Simulation summary

r²SCAN+rVV10 run on ClF3 adsorbed on fluorinated monoclinic HfO2(001), with 7.6 bridging F per nm², coverage 0.95 per nm², intact (remark: one of several forms of this termination; the surface is metastable, as it has a lower form; at best metastable, as a reacted form is lower in r2SCAN+rVV10) finished: shortest F(adsorbate)-Hf(surface) bond length = 2.24 Å, largest change in Cl-F bond length on adsorption = 0.141 Å